Computed values

DFT-LDA gives monoclinic Ge5STe4 (Cm) a shortest distance between two atoms of 2.471 Å.
DFT (PBEsol) gives monoclinic AgAl3Cu2 (C2) a shortest distance between two atoms of 2.616 Å.
DFT (PBE) gives monoclinic N6Sc5Y (C2/m) a shortest distance between two atoms of 2.228 Å.
DFT (PBEsol) gives Ga4As3Sb (Cm) a shortest distance between two atoms of 2.453 Å.
DFT (PBEsol) predicts that monoclinic C2TaW (C2/m) has a shortest distance between two atoms of 2.144 Å.
DFT (PBEsol) predicts that monoclinic CoGePtSi (P21) has a shortest distance between two atoms of 2.343 Å.
DFT (PBE) gives Ag4GeCS6 (Cm) a shortest distance between two atoms of 1.711 Å.
DFT (PBE) predicts that AlBN2 (Cm) has a shortest distance between two atoms of 1.502 Å.
r2SCAN meta-GGA predicts that monoclinic N2OTi2 (Cc) has a shortest distance between two atoms of 1.862 Å.
DFT (PBE) predicts that monoclinic CHf3N2 (C2/m) has a shortest distance between two atoms of 2.246 Å.
DFT (PBEsol) gives monoclinic AlGaO3 (C2/m) a shortest distance between two atoms of 1.766 Å.
DFT (PBE) gives monoclinic GeNi2Si (P21/m) a shortest distance between two atoms of 2.287 Å.
DFT (PBE) predicts that monoclinic AsGa5P4 (Cm) has a shortest distance between two atoms of 2.382 Å.
DFT (PBE) gives monoclinic AlN5Sc4 (C2/m) a shortest distance between two atoms of 2.148 Å.
r2SCAN meta-GGA predicts that monoclinic GeO4Si (C2) has a shortest distance between two atoms of 1.611 Å.
r2SCAN meta-GGA gives In3GaP4 (Cm) a shortest distance between two atoms of 2.394 Å.
DFT (PBEsol) gives monoclinic HfO4Zr (P21/c) a shortest distance between two atoms of 2.073 Å.
DFT (PBEsol) gives Cu4Al3 (C2/m) a shortest distance between two atoms of 2.496 Å.
DFT (PBEsol) predicts that monoclinic GeNiRuSi (P21) has a shortest distance between two atoms of 2.389 Å.
DFT (PBEsol) predicts that monoclinic AgAlCu (C2/m) has a shortest distance between two atoms of 2.530 Å.
r2SCAN meta-GGA predicts that monoclinic Ge3Mg2O8 (C2/m) has a shortest distance between two atoms of 1.850 Å.
DFT (PBE) predicts that the (001) face of rock-salt AgCl (Fm-3m) (film thickness 8.4 Å) (remark: doubtful) has a shortest distance between two atoms of 2.743 Å.
r2SCAN meta-GGA gives Sc4YN5 (C2/m) a shortest distance between two atoms of 2.194 Å.
DFT (PBE) gives monoclinic MgO4Zn3 (Cm) a shortest distance between two atoms of 1.980 Å.
DFT (PBEsol) predicts that monoclinic P4Ta (C2/c) has a shortest distance between two atoms of 2.200 Å.
DFT (PBEsol) gives clinocervantite (O2Sb) a shortest distance between two atoms of 1.993 Å.
DFT (PBE) gives monoclinic LiS3SbSr (P21/c) a shortest distance between two atoms of 2.459 Å.
DFT-LDA gives monoclinic Al3As3GaSb (Cm) a shortest distance between two atoms of 2.420 Å.
DFT (PBE) gives RhPd2 (C2/m) a shortest distance between two atoms of 2.665 Å.
DFT (PBEsol) gives monoclinic BaHfLa2O6 (P21/c) a shortest distance between two atoms of 2.055 Å.
r2SCAN meta-GGA predicts that In3Al2P2As3 (Cm) has a shortest distance between two atoms of 2.363 Å.
DFT (PBEsol) predicts that Ba2Ca5 (C2/m) has a shortest distance between two atoms of 3.781 Å.